| Formula | Theory | Ideal work of separation (W_sep) [J m-2] | Minimum atom–atom distance between film and substrate [Å] | Potential step due to the interface dipole [eV] |
|---|---|---|---|---|
| K2Se (111) (Fm-3m)/Ba3P2O8 (0001) (R-3m) junction | r2SCAN+rVV10 | 0.797 | 2.82 | 0.885 |